RbBe2BO3F2 (R32) by DFT (r2SCAN) → static k value 4.8
Ba5In (P4/mmm), (100)-plane biaxial strain: +2.4%, cell clamped out of plane by hybrid DFT (HSE06) → calculated band gap 0.00 eV
Cd3ZnSeTe3 (R3m), -1.5% equibiaxial strain in (10-10) by optB88-vdW → strain energy E_s 2.894 meV/atom, ⟨σ_∥⟩ (tension positive) -0.930 GPa
InRhTe2 (R-3m), at the lattice parameters of AuRhTe2 by HSE12s → calculated band gap 0.00 eV
Ti2PtRe (P4/mmm) by MS-PBEl → volume per atom 15.1 Å³ per atom
NaCu2PSe4 (I-42m) by vdW-DF-cx → lowest ω_opt(Γ) (< 0 if imaginary) -26.31 cm-1
HfNb3Ti2N6 (P3m1) by PET-OMAD-S (machine-learned potential) (remark: without LO-TO splitting) → top zone-centre optical mode 676 cm-1
Fr2AuCl5 (P4/mmm) by AM05 (remark: doubtful: it relaxed to a cell whose proportions differ from the given one's by over 8%) → calculated band gap 0.15 eV
NaBaSF (P4/nmm) by MACE-MPA-0 (machine-learned potential) → volume per atom 23.3 Å³ per atom
Pb2AsI (R3m) by DFT (PBEsol) → volume per atom 32.2 Å³ per atom
Cs2KRhH6 (Fm-3m) by DFT-LDA → modulus of rigidity (Hill average) 14.33 GPa, Young's modulus (Voigt–Reuss–Hill average) 36.67 GPa, elastic stiffness constant C11 43.33 GPa, elastic stiffness constant C12 19.87 GPa, elastic stiffness constant C44 16.38 GPa
SnReS3Se (P3m1) by vdW-DF3-opt1 → volume per atom 20.4 Å³ per atom